First-principles data

Calculations on an ordered monolayer of the phosphonic acid C8H19O3P (R-PO(OH)2 → RPO3* + H2, R = octyl) on (110) face of bare molybdenum (4.09 molecules per square nanometre, with 2 in the computational cell) with rev-vdW-DF2 yield a number of gauche bonds in the tails of 0 per cell, a mean number of bonds to the surface of 3.5 per molecule and a mean bond length from the molecule's O to the surface's Mo of 2.13 Å. Calculations on an ordered monolayer of the thiol C11H24OS (R-SH → RS* + ½ H2, R = 11-hydroxyundecyl) on (0001) face of bare ruthenium (3.97 molecules per square nanometre, with 1 in the computational cell) with rev-vdW-DF2 yield a number of gauche bonds in the tails of 0 per cell, a mean number of bonds to the surface of 3 per molecule and a mean bond length from the molecule's S to the surface's Ru of 2.33 Å. Calculations on an ordered monolayer of the thiol C11H24OS (R-SH → RS* + ½ H2, R = 11-hydroxyundecyl) on (110) face of bare tungsten (3.54 molecules per square nanometre, with 1 in the computational cell) with rev-vdW-DF2 yield a number of gauche bonds in the tails of 0 per cell, a mean number of bonds to the surface of 3 per molecule and a mean bond length from the molecule's S to the surface's W of 2.49 Å. Calculations on an ordered monolayer of the thiol C4H10S (R-SH → RS* + ½ H2, R = butyl) on (111) face of bare copper (3.64 molecules per square nanometre, with 1 in the computational cell) with rev-vdW-DF2 (remark: without the metal adatoms that real thiolates bind) yield a number of gauche bonds in the tails of 0 per cell, a mean number of bonds to the surface of 3 per molecule and a mean bond length from the molecule's S to the surface's Cu of 2.48 Å. With rev-vdW-DF2, we obtain for an ordered monolayer of the amine C8H19N (R-NH2 → RNH2*, R = octyl) on bare α-Al2O3(0001) (3.41 molecules per nm², 2 per cell) a number of gauche bonds in the tails of 0 per cell, a mean number of bonds to the surface of 1 per molecule and a mean bond length from the molecule's N to the surface's Al of 2.00 Å. With rev-vdW-DF2, we obtain for an ordered monolayer of the amine C10H6F17N (R-NH2 → RNH2*, R = 1H,1H,2H,2H-perfluorodecyl) on pristine anatase TiO2(101) (2.07 molecules per square nanometre, with 2 in the computational cell) a number of gauche bonds in the tails of 0 per cell, a mean number of bonds to the surface of 1 per molecule and a mean bond length from the molecule's N to the surface's Ti of 2.29 Å. Calculations on an ordered monolayer of the thiol C4H10S (R-SH → RS* + ½ H2, R = butyl) on (0001) face of bare cobalt (4.76 molecules per square nanometre, with 1 in the computational cell) with rev-vdW-DF2 yield a number of gauche bonds in the tails of 0 per cell, a mean number of bonds to the surface of 3 per molecule and a mean bond length from the molecule's S to the surface's Co of 2.26 Å. Calculations on an ordered monolayer of the thiol C11H25NS (R-SH → RS* + H*, R = 11-aminoundecyl, H* on a surface anion) on unfunctionalized Cu2O(111) (3.23 molecules per square nanometre, with 1 in the computational cell) with rev-vdW-DF2 (remark: a non-stoichiometric surface may be more stable; includes a rearrangement of the surface) yield a number of gauche bonds in the tails of 0 per cell, a mean number of bonds to the surface of 2 per molecule and a mean bond length from the molecule's S to the surface's Cu of 2.18 Å.